Relaxed structures from a DFT study of Ti on Si's site at the Si core of the Lomer edge dislocation in SiC (F-43m)

They can include metastable forms and reference structures, such as a clean host or a free molecule. Learned potentials proposed many of the starting structures, and made any amorphous part.

The defect in the dipole's cell (C280Si279Ti), relaxed in r2SCAN:
560
Lattice="15.3561 -15.482 -1.5404 15.3562 15.482 1.5401 0 0 12.3218" pbc="T T T"
Si 15.314 -13.821 0
C 13.916 -12.654 0
C 16.968 -12.725 0
Si 15.747 -9.397 0
Si 18.827 -9.441 0
Si 12.737 -9.32 -0.001
Si 9.729 -9.207 0
C 20.432 -8.352 0
C 14.276 -8.265 0
C 17.313 -8.304 0
C 8.187 -8.193 -0.001
C 11.27 -8.207 -0.001
Si 6.642 -5.171 0.023
Si 9.733 -5.171 0.023
Si 12.736 -5.073 0.002
Si 15.733 -4.99 0.001
Si 18.821 -4.948 0
Si 21.966 -4.879 0
Si 25.121 -4.879 0
C 5.178 -4.058 0.005
C 11.197 -4.058 0.005
C 14.166 -3.908 0.001
C 17.215 -3.861 0
C 20.339 -3.791 0
C 26.748 -3.791 0
C 23.544 -3.692 0
Si 7.041 -1.03 0.017
Si 9.335 -1.032 0.017
Si 4.176 -0.678 0
Si 12.198 -0.679 0
Si 1.124 -0.584 0
Si 15.25 -0.584 0
Si 18.355 -0.516 0
Si 28.732 -0.516 0
Si 21.55 -0.365 0
Si 25.537 -0.365 0
C 8.187 -4.234 0.136
C 15.067 -14.907 1.54
Si 14.074 -11.566 1.54
Si 17.123 -11.631 1.54
C 18.759 -10.558 1.541
C 15.664 -10.49 1.54
C 12.678 -10.376 1.539
Si 8.187 -7.187 1.545
Si 11.279 -7.197 1.546
Si 14.288 -7.197 1.541
Si 17.325 -7.192 1.541
Si 20.435 -7.203 1.54
Si 23.544 -7.206 1.54
C 12.779 -6.12 1.542
C 15.788 -6.083 1.541
C 18.867 -6.074 1.54
C 21.988 -6.035 1.54
Si 5.252 -3.014 1.546
Si 11.123 -3.014 1.546
Si 14.04 -2.822 1.541
Si 17.096 -2.759 1.54
Si 20.256 -2.667 1.54
Si 26.831 -2.667 1.54
Si 23.544 -2.537 1.54
C 3.929 -1.758 1.541
C 12.445 -1.758 1.541
C 15.464 -1.671 1.54
C 18.559 -1.612 1.54
C 28.528 -1.612 1.54
C 21.771 -1.481 1.54
C 25.316 -1.481 1.54
Si 6.232 1.443 1.545
Si 10.142 1.443 1.545
Si 3.047 1.599 1.541
Si 13.327 1.598 1.54
Si 16.417 1.661 1.54
Si 19.438 1.757 1.54
Si 27.649 1.757 1.54
Si 22.255 2.085 1.54
Si 24.832 2.084 1.54
C 8.187 2.414 1.542
C 4.777 2.66 1.542
C 11.597 2.66 1.542
C 14.763 2.757 1.54
C 17.815 2.828 1.54
C 20.701 3.047 1.54
C 26.386 3.047 1.54
C 23.544 3.321 1.54
Si 6.622 5.947 1.54
Si 9.753 5.947 1.54
Si 12.904 6.041 1.54
Si 15.984 6.085 1.54
Si 18.993 6.162 1.539
Si 22.002 6.275 1.54
C 8.187 7.112 1.54
C 11.299 7.13 1.54
C 14.418 7.178 1.54
C 17.455 7.217 1.54
C 20.46 7.275 1.539
Si 18.995 10.41 1.543
Si 12.91 10.534 1.54
Si 15.998 10.492 1.541
C 14.516 11.621 1.541
C 17.565 11.574 1.541
C 6.63 -6.194 1.554
C 9.745 -6.194 1.554
Si 8.187 -3.169 1.584
C 6.771 -2.041 1.553
C 9.605 -2.042 1.553
Si 15.314 -13.821 3.08
C 13.916 -12.654 3.08
C 16.968 -12.724 3.08
Si 15.748 -9.398 3.081
Si 18.827 -9.441 3.081
Si 12.741 -9.325 3.082
Si 9.73 -9.211 3.081
C 20.432 -8.351 3.081
C 14.278 -8.266 3.081
C 17.314 -8.304 3.081
C 8.187 -8.202 3.082
C 11.276 -8.217 3.084
Si 6.649 -5.166 3.086
Si 9.726 -5.166 3.086
Si 12.734 -5.073 3.082
Si 15.731 -4.989 3.081
Si 18.82 -4.948 3.081
Si 21.966 -4.879 3.081
Si 25.121 -4.879 3.081
C 8.187 -4.18 3.105
C 5.18 -4.06 3.082
C 11.195 -4.06 3.082
C 14.163 -3.907 3.081
C 17.214 -3.86 3.081
C 20.339 -3.79 3.081
C 26.748 -3.791 3.081
C 23.544 -3.692 3.081
Si 7.037 -1.029 3.087
Si 9.339 -1.03 3.087
Si 4.177 -0.675 3.081
Si 12.198 -0.675 3.081
Si 1.125 -0.583 3.081
Si 15.25 -0.583 3.081
Si 18.355 -0.516 3.08
Si 28.733 -0.516 3.08
Si 21.55 -0.365 3.08
Si 25.537 -0.365 3.08
C 5.895 0.384 3.083
C 10.48 0.384 3.083
C 2.798 0.516 3.081
C 13.576 0.516 3.081
C 16.664 0.575 3.08
C 19.761 0.672 3.08
C 27.327 0.672 3.08
C 22.725 1.067 3.08
C 24.362 1.067 3.08
Si 8.187 3.582 3.081
Si 4.905 3.766 3.081
Si 11.469 3.765 3.081
Si 14.608 3.85 3.081
Si 17.657 3.916 3.08
Si 20.609 4.099 3.08
Si 26.479 4.099 3.08
Si 23.544 4.287 3.08
C 6.596 4.786 3.081
C 9.779 4.786 3.081
C 12.972 4.924 3.081
C 16.067 4.992 3.08
C 19.053 5.106 3.079
C 22.013 5.268 3.079
C 25.074 5.268 3.079
Si 11.296 8.279 3.081
Si 14.406 8.289 3.081
Si 17.442 8.285 3.081
Si 20.452 8.285 3.087
C 9.743 9.447 3.081
C 12.864 9.407 3.081
C 15.943 9.399 3.081
C 18.952 9.362 3.082
Si 14.635 12.723 3.081
Si 17.69 12.66 3.081
C 16.267 13.811 3.081
C 15.067 -14.907 4.621
Si 14.076 -11.568 4.621
Si 17.124 -11.632 4.621
C 18.759 -10.558 4.621
C 15.665 -10.49 4.621
C 12.68 -10.38 4.621
Si 8.187 -7.189 4.621
Si 11.275 -7.193 4.621
Si 14.288 -7.197 4.621
Si 17.325 -7.192 4.621
Si 20.435 -7.203 4.621
Si 23.544 -7.206 4.621
C 6.638 -6.186 4.621
C 9.736 -6.186 4.621
C 12.778 -6.12 4.621
C 15.787 -6.082 4.621
C 18.867 -6.074 4.621
C 21.988 -6.035 4.621
Si 8.187 -3.169 4.621
Si 5.252 -3.015 4.621
Si 11.123 -3.015 4.621
Si 14.04 -2.822 4.621
Si 17.095 -2.759 4.621
Si 20.256 -2.666 4.621
Si 26.832 -2.666 4.621
Si 23.544 -2.537 4.621
C 6.771 -2.042 4.621
C 9.604 -2.043 4.621
C 3.93 -1.758 4.621
C 12.445 -1.758 4.621
C 15.464 -1.671 4.621
C 18.558 -1.612 4.621
C 28.529 -1.612 4.621
C 21.771 -1.48 4.621
C 25.316 -1.48 4.621
Si 6.232 1.442 4.621
Si 10.143 1.442 4.621
Si 3.047 1.599 4.621
Si 13.328 1.599 4.621
Si 16.417 1.661 4.62
Si 19.438 1.757 4.62
Si 27.649 1.757 4.62
Si 22.255 2.084 4.62
Si 24.833 2.084 4.62
C 8.187 2.414 4.621
C 4.777 2.66 4.621
C 11.597 2.66 4.621
C 14.763 2.757 4.621
C 17.814 2.828 4.62
C 20.7 3.046 4.62
C 26.387 3.046 4.62
C 23.544 3.321 4.62
Si 6.622 5.948 4.621
Si 9.753 5.948 4.621
Si 12.904 6.041 4.621
Si 15.983 6.084 4.621
Si 18.99 6.157 4.622
Si 22.001 6.271 4.622
C 8.187 7.113 4.621
C 11.299 7.131 4.621
C 14.417 7.178 4.621
C 17.453 7.216 4.621
C 20.455 7.265 4.624
Si 18.997 10.409 4.622
Si 12.911 10.534 4.621
Si 16 10.493 4.621
C 14.517 11.622 4.621
C 17.568 11.575 4.621
C 8.187 -4.18 6.136
Si 15.314 -13.821 6.162
C 13.917 -12.654 6.162
C 16.968 -12.725 6.161
Si 15.749 -9.398 6.161
Si 18.828 -9.441 6.161
Si 12.741 -9.325 6.16
Si 9.73 -9.212 6.16
C 20.432 -8.352 6.161
C 14.278 -8.266 6.161
C 17.314 -8.304 6.161
C 8.187 -8.202 6.16
C 11.276 -8.217 6.158
Si 6.649 -5.166 6.155
Si 9.726 -5.166 6.155
Si 12.734 -5.073 6.16
Si 15.731 -4.989 6.161
Si 18.82 -4.948 6.161
Si 21.966 -4.879 6.161
Si 25.121 -4.879 6.161
C 5.18 -4.06 6.16
C 11.195 -4.06 6.159
C 14.163 -3.907 6.161
C 17.214 -3.86 6.161
C 20.339 -3.79 6.161
C 26.748 -3.791 6.161
C 23.544 -3.692 6.161
Si 7.037 -1.029 6.155
Si 9.339 -1.03 6.154
Si 4.177 -0.675 6.161
Si 12.198 -0.675 6.161
Si 1.125 -0.583 6.161
Si 15.25 -0.583 6.161
Si 18.355 -0.516 6.161
Si 28.733 -0.516 6.161
Si 21.55 -0.365 6.161
Si 25.537 -0.365 6.161
C 5.895 0.384 6.159
C 10.48 0.384 6.159
C 2.798 0.516 6.161
C 13.576 0.516 6.161
C 16.664 0.575 6.161
C 19.761 0.672 6.161
C 27.327 0.672 6.161
C 22.725 1.068 6.161
C 24.362 1.068 6.161
Si 8.187 3.582 6.16
Si 4.906 3.765 6.161
Si 11.469 3.765 6.161
Si 14.607 3.85 6.161
Si 17.655 3.914 6.161
Si 20.607 4.097 6.161
Si 26.48 4.097 6.161
Si 23.544 4.285 6.161
C 6.596 4.786 6.161
C 9.779 4.786 6.161
C 12.972 4.924 6.161
C 16.066 4.991 6.161
C 19.05 5.102 6.161
C 22.012 5.265 6.161
C 25.075 5.265 6.161
Si 11.296 8.279 6.161
Si 14.406 8.289 6.161
Si 17.443 8.285 6.161
Si 20.456 8.289 6.161
C 9.743 9.447 6.161
C 12.864 9.407 6.161
C 15.944 9.399 6.161
C 18.953 9.362 6.161
Si 14.636 12.723 6.161
Si 17.691 12.66 6.161
C 16.267 13.811 6.161
C 15.067 -14.907 7.702
Si 14.074 -11.566 7.702
Si 17.123 -11.632 7.702
C 18.76 -10.559 7.702
C 15.664 -10.49 7.702
C 12.678 -10.376 7.703
Si 8.187 -7.188 7.697
Si 11.279 -7.197 7.695
Si 14.288 -7.197 7.701
Si 17.325 -7.193 7.701
Si 20.435 -7.203 7.701
Si 23.544 -7.207 7.701
C 6.63 -6.195 7.687
C 9.745 -6.195 7.687
C 12.779 -6.12 7.7
C 15.788 -6.083 7.701
C 18.867 -6.074 7.701
C 21.988 -6.035 7.701
Si 8.187 -3.169 7.657
Si 5.252 -3.014 7.696
Si 11.123 -3.014 7.696
Si 14.04 -2.822 7.701
Si 17.096 -2.759 7.701
Si 20.256 -2.666 7.701
Si 26.831 -2.666 7.701
Si 23.544 -2.537 7.701
C 6.771 -2.041 7.689
C 9.604 -2.042 7.689
C 3.929 -1.758 7.701
C 12.445 -1.758 7.701
C 15.464 -1.671 7.701
C 18.559 -1.612 7.701
C 28.528 -1.612 7.701
C 21.771 -1.48 7.701
C 25.316 -1.48 7.701
Si 6.233 1.443 7.697
Si 10.142 1.443 7.697
Si 3.047 1.599 7.701
Si 13.327 1.598 7.701
Si 16.417 1.661 7.702
Si 19.438 1.757 7.702
Si 27.649 1.757 7.702
Si 22.255 2.084 7.702
Si 24.833 2.084 7.702
C 8.187 2.414 7.699
C 4.777 2.66 7.7
C 11.597 2.66 7.7
C 14.762 2.757 7.702
C 17.814 2.828 7.702
C 20.7 3.046 7.702
C 26.387 3.046 7.702
C 23.544 3.321 7.702
Si 6.622 5.947 7.702
Si 9.753 5.947 7.701
Si 12.903 6.04 7.702
Si 15.982 6.084 7.701
Si 18.99 6.156 7.7
Si 22.001 6.27 7.7
C 8.187 7.112 7.702
C 11.299 7.13 7.702
C 14.417 7.178 7.701
C 17.453 7.216 7.701
C 20.455 7.265 7.698
Si 18.997 10.409 7.7
Si 12.911 10.534 7.701
Si 16 10.493 7.701
C 14.517 11.622 7.701
C 17.568 11.575 7.701
C 8.187 -4.234 9.105
Si 15.314 -13.821 9.242
C 13.916 -12.654 9.242
C 16.969 -12.725 9.242
Si 15.747 -9.397 9.242
Si 18.827 -9.441 9.241
Si 12.738 -9.32 9.243
Si 9.729 -9.207 9.242
C 20.432 -8.352 9.241
C 14.276 -8.265 9.242
C 17.313 -8.304 9.241
C 8.187 -8.193 9.243
C 11.271 -8.207 9.243
Si 6.642 -5.171 9.219
Si 9.733 -5.171 9.219
Si 12.736 -5.073 9.239
Si 15.733 -4.99 9.241
Si 18.821 -4.948 9.241
Si 21.966 -4.879 9.241
Si 25.121 -4.879 9.241
C 5.178 -4.058 9.237
C 11.197 -4.058 9.237
C 14.166 -3.908 9.241
C 17.215 -3.861 9.241
C 20.339 -3.791 9.241
C 26.748 -3.791 9.241
C 23.544 -3.692 9.241
Si 7.04 -1.03 9.225
Si 9.335 -1.031 9.225
Si 4.176 -0.678 9.242
Si 12.198 -0.678 9.242
Si 1.125 -0.584 9.242
Si 15.25 -0.584 9.242
Si 18.355 -0.516 9.242
Si 28.732 -0.516 9.242
Si 21.55 -0.365 9.242
Si 25.537 -0.365 9.242
C 5.897 0.386 9.234
C 10.478 0.385 9.234
C 2.799 0.515 9.242
C 13.575 0.515 9.242
C 16.664 0.575 9.242
C 19.761 0.672 9.242
C 27.326 0.672 9.242
C 22.725 1.067 9.242
C 24.362 1.067 9.242
Si 8.187 3.58 9.242
Si 4.907 3.763 9.242
Si 11.468 3.763 9.242
Si 14.608 3.85 9.242
Si 17.657 3.916 9.242
Si 20.608 4.099 9.242
Si 26.479 4.099 9.242
Si 23.544 4.287 9.242
C 6.596 4.785 9.242
C 9.778 4.785 9.242
C 12.971 4.922 9.242
C 16.066 4.992 9.242
C 19.053 5.106 9.243
C 22.013 5.268 9.243
C 25.074 5.268 9.243
Si 11.296 8.279 9.242
Si 14.406 8.289 9.241
Si 17.442 8.285 9.241
Si 20.452 8.285 9.236
C 9.743 9.447 9.242
C 12.864 9.407 9.242
C 15.942 9.399 9.241
C 18.952 9.362 9.24
Si 14.635 12.723 9.242
Si 17.69 12.66 9.241
C 16.267 13.811 9.241
C 15.067 -14.907 10.782
Si 14.074 -11.565 10.782
Si 17.123 -11.632 10.782
C 18.759 -10.559 10.781
C 15.664 -10.49 10.782
C 12.678 -10.376 10.782
Si 8.187 -7.178 10.782
Si 11.271 -7.183 10.782
Si 14.287 -7.196 10.782
Si 17.325 -7.192 10.782
Si 20.435 -7.203 10.782
Si 23.544 -7.207 10.782
C 6.644 -6.163 10.782
C 9.73 -6.163 10.782
C 12.777 -6.116 10.782
C 15.787 -6.082 10.782
C 18.867 -6.074 10.782
C 21.988 -6.035 10.782
Ti 8.188 -3.221 10.782
Si 5.242 -3.021 10.782
Si 11.133 -3.021 10.782
Si 14.048 -2.824 10.782
Si 17.099 -2.759 10.782
Si 20.257 -2.666 10.782
Si 26.831 -2.667 10.782
Si 23.544 -2.537 10.782
C 6.712 -1.978 10.782
C 9.664 -1.978 10.782
C 3.917 -1.762 10.782
C 12.458 -1.762 10.782
C 15.469 -1.671 10.782
C 18.561 -1.612 10.782
C 28.526 -1.612 10.782
C 21.772 -1.481 10.782
C 25.316 -1.481 10.782
Si 6.235 1.437 10.782
Si 10.139 1.437 10.782
Si 3.048 1.598 10.782
Si 13.327 1.598 10.782
Si 16.417 1.661 10.782
Si 19.438 1.757 10.782
Si 27.649 1.757 10.782
Si 22.255 2.085 10.782
Si 24.832 2.084 10.782
C 8.187 2.411 10.782
C 4.78 2.657 10.782
C 11.595 2.656 10.782
C 14.762 2.757 10.782
C 17.815 2.828 10.782
C 20.701 3.047 10.782
C 26.386 3.047 10.782
C 23.544 3.321 10.782
Si 6.622 5.947 10.782
Si 9.753 5.947 10.782
Si 12.903 6.04 10.782
Si 15.984 6.085 10.782
Si 18.993 6.162 10.783
Si 22.002 6.275 10.782
C 8.187 7.112 10.782
C 11.299 7.13 10.782
C 14.417 7.178 10.782
C 17.454 7.217 10.782
C 20.46 7.275 10.783
Si 18.995 10.409 10.78
Si 12.91 10.534 10.782
Si 15.998 10.492 10.781
C 14.515 11.621 10.782
C 17.565 11.574 10.781
C 5.897 0.386 12.329
C 10.477 0.386 12.329
C 2.799 0.515 12.322
C 13.576 0.515 12.322
C 16.664 0.575 12.322
C 19.761 0.672 12.322
C 27.326 0.672 12.322
C 22.725 1.067 12.322
C 24.362 1.067 12.322
Si 8.187 3.58 12.322
Si 4.907 3.763 12.322
Si 11.468 3.763 12.322
Si 14.608 3.85 12.322
Si 17.657 3.916 12.322
Si 20.609 4.099 12.322
Si 26.478 4.099 12.322
Si 23.544 4.287 12.322
C 6.596 4.785 12.322
C 9.779 4.785 12.322
C 12.971 4.922 12.322
C 16.067 4.992 12.322
C 19.053 5.106 12.322
C 22.013 5.269 12.322
C 25.074 5.269 12.322
Si 11.296 8.279 12.322
Si 14.406 8.289 12.322
Si 17.444 8.286 12.322
Si 20.46 8.299 12.322
C 9.743 9.447 12.322
C 12.864 9.407 12.322
C 15.943 9.399 12.322
C 18.954 9.366 12.322
Si 14.632 12.723 12.322
Si 17.682 12.658 12.322
C 16.262 13.811 12.322
